First-principles data

Within RPBE//r²SCAN+rVV10, the etch step (*O)3SiCl + HF(g) + H2O(g) → (*O)2SiClF + *OH + H2O(g) (HF breaking the Si-O back bond, with H2O as the proton's relay) on α-cristobalite SiO₂(101) slab terminated with Cl at an areal density of 4.9 nm⁻² (A_cell = 1.63 nm²) (remark: not checked against measurements) is found to have a co-adsorption energy of both molecules before reaction (negative if bound) of -0.10 eV, a reaction energy (from the separated reactants to the separated products) of 1.18 eV and a reaction energy (from the separated reactants to the separated products, at the best site found) of 0.08 eV.
Within rev-vdW-DF2//r²SCAN+rVV10, the etch step (*N)2SiF2 + HCl(g) + NH3(g) → (*N)SiClF2 + *NH + NH3(g) (HCl breaking the Si-N back bond, with NH3 as the proton's relay; once the site has reacted with 1 HF; the site also has a dative bond to *NH2) on β-Si3N4(0001) with 6.0 NH2 and 6.0 NH per nm² (1.50 nm² cell) (remark: not checked against measurements; a proton is already shared or passed in the adsorbed state) is found to have a co-adsorption energy of both molecules before reaction (negative if bound) of -1.59 eV.